First-principles data

DFT-r2SCAN run on LaFeSi2 (#63), (010) slab, La termination above Si and, on the other side, Si termination above 2 Fe finished: mean surface energy = 1.45 J/m², mean tensile surface stress averaged over directions = 0.2 N/m
DFT-HSE06 run on CsTl (Fddd), (011) surface, ending in Cs over Cs and Cs, from the bulk band edges finished: electron affinity = 1.4 eV
DFT-HSE06 run on ZnO, Ag-In pair (Ag(Zn)–In(Zn)) (remark: shallow levels aren't counted) finished: highest stable charge = 1 e, lowest stable charge = 0 e
r²SCAN+rVV10 with HSE06 band edges run on AuAlTe2 (P42/m), I on Te's site finished: zero phonon line (hole capture at charge -1) = 1.24 eV, relaxation energy (hole capture at charge -1) = 0.36 eV, mean phonon energy (hole capture at charge -1) = 19 meV, classical barrier to nonradiative capture (hole capture at charge -1) = 0.55 eV, emission peak if radiative (hole capture at charge -1) = 0.88 eV, emission width at 300 K (hole capture at charge -1) = 0.33 eV
r²SCAN with HSE06 band edges run on TaVO5 (#14), vacant O site, site 4e at 0.01 0.52 0.26 (remark: further charges may be stable) finished: zero phonon line (hole capture at charge +1) = 3.03 eV, relaxation energy (hole capture at charge +1) = 1.03 eV, mean phonon energy (hole capture at charge +1) = 98 meV, lower bound on the Huang Rhys factor (hole capture at charge +1) = 10.5, classical barrier to nonradiative capture (hole capture at charge +1) = 0.97 eV, emission peak if radiative (hole capture at charge +1) = 2.00 eV
DFT-r2SCAN run on chalcopyrite AgGaS2 (I-42d), (110) surface, ending in S over AgGa finished: outer atoms move out from slab middle (S) = 0.36 Å
DFT-r2SCAN run on Nb2B3 (#63) finished: volume = 10 Å³/atom
DFT-r2SCAN run on LiB6C (Amm2), (011) surface, ending in B over 2 B and Li, from the bulk band edges finished: ionization energy = 5.8 eV
DFT-r2SCAN run on ZrIn (#123), (100) slab, half a layer of In termination above Zr finished: outer atoms move out from slab middle (In) = -0.09 Å
DFT-r2SCAN run on Mg2Ti3O8 (#12), (100) slab, Mg termination above 4 O finished: surface energy = 0.9 J/m2
DFT-r2SCAN run on monoclinic ZrO2, Al-Ge pair (Al(Zr)–Ge(Zr)) finished: transition level above valence band (0/-1) = 0.39 eV, transition level above valence band (-1/-3) = 3.13 eV
DFT-r2SCAN run on ErAuAl (#62), (101) slab, ErAu termination above Er finished: work function = 3.3 eV
DFT-HSE06 run on MgGa2O4 (#91), Ga on the Mg site (remark: further charges may be stable) finished: transition level above valence band (+1/0) = 4.71 eV, transition level below conduction band (+1/0) = 0.04 eV
r²SCAN+rVV10 with HSE06 band edges run on Cd2Sn2AsP3 (#5), vacant Sn site, in the growth that favours it most finished: formation energy with Fermi level in mid gap = 1.63 eV
DD-RSH-CAM run on guanajuatite (Bi2Se3), Bi-site Zr, site 4c at 0.01 0.25 0.17 finished: transition level above valence band (+2/+1) = 0.18 eV, transition level below conduction band (+2/+1) = 1.29 eV, transition level above valence band (+1/0) = 1.47 eV, transition level below conduction band (+1/0) = 0.00 eV
DFT-HSE06 run on SrAl2GeO6 (#15), Al-site Mg finished: transition level above valence band (+1/-1) = 1.07 eV, transition level below conduction band (+1/-1) = 4.54 eV